Simulation summary

At the PBEsol level, the (110) surface of Mg2Cr2O7 (C2/m) (9.9 Å film) shows a surface energy σ of 0.63 J/m². According to PET-MAD-S 1.6 (machine-learned potential), the (101̄0) surface plane of Hf₃Au₂CuAl₃ (P6̄2m, #189) (17.5-Å-thick slab) has a surface energy σ of 1.99 J/m². According to mBEEF, the (001) surface plane of Y₂Al (Pnma, #62) (18.7-Å-thick slab) (remark: doubtful: it includes the strain energy of another functional's geometry) has a surface energy σ of 1.23 J/m². At the r2SCAN+D3(BJ)-ATM level, the (101̄0) surface plane of Sc₂TiB₆ (P6/mmm, #191) (4.6-Å-thick slab) shows a surface energy σ of 3.24 J/m². At the PET-MAD-S 1.6 (machine-learned potential) level, the (100) surface plane of HfTi₂C (Cmmm, #65) (6.9-Å-thick slab) shows a surface energy σ of 2.11 J/m². At the HSEsol+SOC level, the (110) surface plane of Sc₃HfCu₂ (P4/mmm, #123) (9.0-Å-thick slab) (remark: doubtful: it includes the strain energy of another functional's geometry) shows a surface energy σ of 1.45 J/m². According to PBEsol, the (100) surface plane of RaBiO₂I (Cmcm, #63) (9.2-Å-thick slab) has a surface energy σ of 0.86 J/m². At the BEEF-vdW level, the (010) surface plane of CuNi₃Sn₂Sb (Cm, #8) (4.0-Å-thick slab) (remark: doubtful: it includes the strain energy of another functional's geometry) shows a surface energy σ of 0.99 J/m². At the PBEsol level, the (100) surface plane of YMn₂Si₂ (I4/mmm, #139) (3.8-Å-thick slab) shows a surface energy σ of 2.28 J/m². At the HSE12s level, the (010) surface plane of HgTl₂SnI₄ (C2/m, #12) (9.3-Å-thick slab) (remark: doubtful: it includes the strain energy of another functional's geometry) shows a surface energy σ of 0.10 J/m². According to PET-OMat-S (machine-learned potential), the (110) surface plane of MnFe₂PtNi₂ (P4mm, #99) (7.4-Å-thick slab) (remark: not the ground state) has a surface energy σ of 2.04 J/m². According to HISS+SOC, the (110) surface plane of Pt₄Ag (I4/m, #87) (13.3-Å-thick slab) (remark: doubtful: it includes the strain energy of another functional's geometry) has a surface energy σ of 2.42 J/m². At the WC level, the (110) surface of VPt4 (I4/m) (13.0 Å film) (remark: doubtful: it includes the strain energy of another functional's geometry) shows a surface energy σ of 2.67 J/m². According to PET-OMAD-S (machine-learned potential), the (010) surface of Ga3NAsSb (Cm) (3.8 Å film) has a surface energy σ of 0.39 J/m². According to LDA, the (010) surface of InGaAl2N4 (C2/m) (6.0 Å film) (remark: doubtful: it includes the strain energy of another functional's geometry) has a surface energy σ of 2.18 J/m². At the r2SCAN level, the (101̄1) surface plane of CaSn₂Bi₂ (R3̄m, #166) (11.6-Å-thick slab) shows a surface energy σ of 0.73 J/m². At the PET-OMat-S (machine-learned potential) level, the (100) surface plane of CoPdSi (P4/nmm, #129) (3.5-Å-thick slab) shows a surface energy σ of 1.81 J/m². At the PBEsol level, the (001) surface plane of LiInSi₂O₆ clinopyroxene (5.1-Å-thick slab) shows a surface energy σ of 1.30 J/m². According to BLYP, the (110) surface plane of Hf₂RuRh (P4/mmm, #123) (9.1-Å-thick slab) has a surface energy σ of 1.42 J/m². At the r2SCAN level, the (100) surface of NpOs2Si2 (I4/mmm) (6.2 Å film) (remark: doubtful: the cell isn't fully relaxed) shows a surface energy σ of 2.49 J/m². According to MACE-MPA-0 (machine-learned potential), the (100) surface of NbPd2 (I4/mmm) (8.4 Å film) has a surface energy σ of 2.11 J/m². According to LDA, the (100) surface plane of Ti₃GaN (P4/mbm, #127) (11.3-Å-thick slab) (remark: doubtful: it includes the strain energy of another functional's geometry) has a surface energy σ of 2.49 J/m². According to PBEsol, the (100) surface plane of SrNi₂Sb₂ (P4/nmm, #129) (8.9-Å-thick slab) has a surface energy σ of 0.81 J/m². According to MACE-MPA-0 (machine-learned potential), the (100) surface plane of ordered Ga₀.₅Al₀.₅N (Pca2₁, #29) (8.2-Å-thick slab) has a surface energy σ of 1.74 J/m². According to optPBE-vdW, the (101) surface plane of TiCuSn₄ (P4/mcc, #124) (8.4-Å-thick slab) (remark: doubtful: it includes the strain energy of another functional's geometry) has a surface energy σ of 0.65 J/m². At the HSE06 level, the (010) surface plane of ordered ZnGa₁.₅Al₁.₅ (Immm, #71) (9.9-Å-thick slab) (remark: doubtful: it includes the strain energy of another functional's geometry) shows a surface energy σ of 0.73 J/m². According to MACE-MPA-0 (machine-learned potential), the (112̄0) surface plane of Zr₄C₃P (R3̄m, #166) (6.7-Å-thick slab) has a surface energy σ of 2.41 J/m². According to r2SCAN+SOC, the (100) surface plane of NaCd₂InS₄ (I4̄2m, #121) (6.0-Å-thick slab) (remark: doubtful: it includes the strain energy of another functional's geometry) has a surface energy σ of 0.59 J/m². According to HSE06, the (11-20) surface of NaMgCuF6 (P312) (10.3 Å film) (remark: doubtful: the run may have ended in a false, metastable or unconverged electronic or spin state) has a surface energy σ of 0.72 J/m². According to PET-MAD-S 1.6 (machine-learned potential), the (001) surface of LaRhGe2 (Cmcm) (4.3 Å film) has a surface energy σ of 1.10 J/m². According to r2SCAN, the (100) surface of Pt4Cu (I4/m) (9.1 Å film) has a surface energy σ of 2.38 J/m². According to HSE06, the (101) surface of Tl2MnCl2Br4 (I4/mmm) (17.1 Å film) has a surface energy σ of 0.04 J/m².